Crystal	Space group	Case	experiment	Theory	Result
SnVZrS6	P3m1, no. 156	-	-	r2SCAN+rVV10	volumetric mass density 3.952 g/cm^3; average nearest-neighbor distance ⟨d_NN⟩ 2.506 Å; lattice constant a 3.562 Å; cell length c 17.33 Å; average V-site bond length (6 nearest neighbors) 2.431 Å
C6H12N2Te4	P-1, no. 2	-	-	HSE06+D3	volumetric mass density 3.208 g/cm^3; average nearest-neighbor distance ⟨d_NN⟩ 1.263 Å; lattice constant a 5.479 Å; lattice parameter b 6.383 Å; cell length c 9.808 Å; mean first-shell distance at the Te site 2.103 Å
OsAc2LiSe6	Fm-3m, no. 225	-	-	r2SCAN	volumetric mass density 7.772 g/cm^3; average nearest-neighbor distance ⟨d_NN⟩ 2.663 Å; lattice constant a 9.870 Å; average Li-site bond length (6 nearest neighbors) 2.483 Å
Ni5ZrSc4	P4/mmm, no. 123	-	-	r2SCAN	volumetric mass density 5.920 g/cm^3; average nearest-neighbor distance ⟨d_NN⟩ 2.723 Å; lattice constant a 3.151 Å; cell length c 15.95 Å; average Zr-site bond length (8 nearest neighbors) 2.705 Å
carbon diselenide	Cmce, no. 64	at 3 GPa	-	HSE06+D3	volumetric mass density 3.914 g/cm^3; average nearest-neighbor distance ⟨d_NN⟩ 1.686 Å; minimum distance from C to any other atom 1.686 Å
LiBiSi2O6	R3	-	-	HSE06	volumetric mass density 6.747 g/cm^3; average nearest-neighbor distance ⟨d_NN⟩ 1.873 Å; lattice constant a 5.031 Å; cell length c 12.40 Å; average Bi-site bond length (6 nearest neighbors) 2.376 Å
Hf3Ba4Te10	I4/mmm, no. 139	-	-	r2SCAN	volumetric mass density 6.277 g/cm^3; average nearest-neighbor distance ⟨d_NN⟩ 3.000 Å; lattice constant a 5.605 Å; cell length c 39.76 Å; mean first-shell distance at the Te site 2.831 Å
InCuPd2	P4/mmm, no. 123	-	-	r2SCAN	volumetric mass density 10.65 g/cm^3; average nearest-neighbor distance ⟨d_NN⟩ 2.747 Å; lattice constant a 4.056 Å; cell length c 3.707 Å; average Cu-site bond length (12 nearest neighbors) 2.787 Å
Mg2SeTe	Pmc2_1, no. 26	67% unlike-species pairs, Pm ordering	-	HSE06	volumetric mass density 3.559 g/cm^3; average nearest-neighbor distance ⟨d_NN⟩ 2.633 Å
Cu8Mo	I4/mmm, no. 139	-	-	r2SCAN	volumetric mass density 9.187 g/cm^3; average nearest-neighbor distance ⟨d_NN⟩ 2.475 Å; lattice constant a 9.174 Å; cell length c 2.596 Å; average Cu-site bond length (12 nearest neighbors) 2.611 Å
AlPbPt6	P4/mmm, no. 123	-	-	r2SCAN	volumetric mass density 18.22 g/cm^3; average nearest-neighbor distance ⟨d_NN⟩ 2.746 Å; lattice constant a 3.992 Å; cell length c 8.033 Å; average Pb-site bond length (12 nearest neighbors) 2.906 Å
Cs2ScRuO6	Fm-3m	-	-	PBEsol	volumetric mass density 6.204 g/cm^3; average nearest-neighbor distance ⟨d_NN⟩ 2.131 Å; lattice constant a 8.162 Å; average Cs-site bond length (12 nearest neighbors) 2.889 Å
Pt2HfSe6	C2/m, no. 12	-	-	r2SCAN+rVV10	volumetric mass density 8.354 g/cm^3; average nearest-neighbor distance ⟨d_NN⟩ 2.536 Å; lattice constant a 13.87 Å; lattice parameter b 3.730 Å; cell length c 8.305 Å; conventional unit cell angle β 105.3 degrees
bcc lead	-	ε_[001] = -0.5%, uniaxial	unstrained Pb (Fm-3m): density 11.34 g/cm³ (cast)	r2SCAN	volumetric mass density 11.07 g/cm^3; average nearest-neighbor distance ⟨d_NN⟩ 3.431 Å; shortest Pb–X distance (X in the first shell) 3.431 Å; maximum first-shell bond length around lead 3.431 Å; average transverse strain 0.360 %
W4S2Te3Se3	Pm, no. 6	-	-	r2SCAN+rVV10	volumetric mass density 9.026 g/cm^3; average nearest-neighbor distance ⟨d_NN⟩ 2.520 Å; lattice constant a 5.801 Å; lattice parameter b 3.352 Å; cell length c 13.43 Å; conventional unit cell angle β 90.58 degrees
WMoPb2O8	I-4, no. 82	-	PbMo0.5W0.5O4 (alloy, tungstenian wulfenite (chillagite), I41/a): density 7.5 g/cm³ (single crystal, natural mineral, specific gravity, W:Mo about 1:1)	HSE06	volumetric mass density 7.478 g/cm^3; average nearest-neighbor distance ⟨d_NN⟩ 1.918 Å; lattice constant a 5.486 Å; cell length c 12.13 Å; average Pb-site bond length (8 nearest neighbors) 2.647 Å